Simulation summary

According to HSE06@PBE, the (11$\bar{2}$0) rhombohedral Na$_2$ClBr surface (space group R$\bar{3}$m) (11.9 Å thick film) has an ionization potential of 6.93 eV.
According to PBE+D3(BJ), a two-dimensional crystal of monoclinic BiSb$_3$Te$_6$ (space group Cm) (2-layer-thick film) has an ionization potential of 4.36 eV.
At the PW91 level, the (11$\bar{2}$0) wurtzite MgSe surface (6.3 Å thick film) shows an ionization potential of 5.99 eV.
According to optB88-vdW, a (001) slab of AlTaO$_4$ (thickness ≈ 10 Å, Te substituted for the outermost O) has an ionization potential of 4.59 eV.
According to PBEsol, a two-dimensional crystal of Hf$_3$S$_4$Se$_2$ has an ionization potential of 5.80 eV.
According to PBE+D3(BJ), the (110) cubic MgO surface (space group Fm$\bar{3}$m) (10.5 Å thick film) has an ionization potential of 4.66 eV. Measurements on MgO (Fm-3m) find an ionisation energy of 6.7 eV (MIES).
At the LAK level, the (100) orthorhombic FeB$_2$ surface (space group Pnma) (4.8 Å thick film) shows an ionization potential of 5.13 eV.
According to r2SCAN, the (100) surface of Mg2SnO4 (space group Pbam) (5.2 Å film) has an ionization potential of 6.88 eV.
According to LDA, a two-dimensional crystal of MoW$_3$Se$_8$ has an ionization potential of 5.41 eV.
At the PBEsol level, a two-dimensional crystal of monoclinic Hf$_2$Se$_3$S (space group Cm) (1L) shows an ionization potential of 5.58 eV.
According to PBE+D3(BJ), the (001) monoclinic KSbO$_2$ surface (space group C2/c) (11.5 Å thick film) has an ionization potential of 4.40 eV.
According to PBE+D3(BJ), a sheet of Sb2S3 (space group Pnma) (1 layer) has an ionization potential of 5.39 eV.